DFT results

amorphous In-Ga oxide (In:Ga = 1:2), In atom (neighbours O at 2.08, 2.10, 2.14, 2.14 and 2.45 Å; nearest metal Ga at 2.99 Å; 2.11 Å from the defect) at an O vacancy (charge +2; the missing O was bonded to 2 In and 1 Ga; nearest metals In at 2.1 Å, Ga at 2.2 Å, In at 2.5 Å, In at 2.9 Å and In at 3.1 Å) | r²SCAN (remark: not checked against measurements; a learned potential made the glass; includes a lasting rearrangement of the glass; without the cell's charged background, about 0.2 eV higher per unit of positive charge; with the core hole its sign may differ) | initial-state In 1s core-level shift (CLS) from the mean In binding energy in the defect-free film 0.66 eV | initial-state In 1s core-level shift (CLS) from the same atom's binding energy in the pristine structure 0.65 eV
reaction Ti(CH3CH(CH3)O)4* → Ti(CH3CH(CH2)O)(CH3CH(CH3)O)3* + H* on Si/Ti-terminated Ti5Si3(0001) | optB88-vdW//rev-vdW-DF2 (remark: the same calculation in rev-vdW-DF2 missed its lab check; the program warned about an electronic state) | activation energy from the adsorbed reactant 0.88 eV | E<sub>TS</sub> − E(gas-phase reactant) -3.07 eV